First-principles data

Formula	Symmetry	Case	Functional	Lowest static frequency in the superlattice at 300 K by SCPH in a learned potential [cm⁻¹]	Static frequency of the softest mode that doubles the cell at 300 K by SCPH in a learned potential [cm⁻¹]	Static frequency of the lowest optical mode at Γ, if it's polar, at 300 K by SCPH in a learned potential [cm⁻¹]	Anharmonicity σ at 300 K by SCPH in a learned potential
RbLi2AcF6	P4/mmm	temperature: 300	PET-MAD, anharmonic (SCPH), on a structure that the potential relaxed and DFT didn't	-36	-36	68	0.36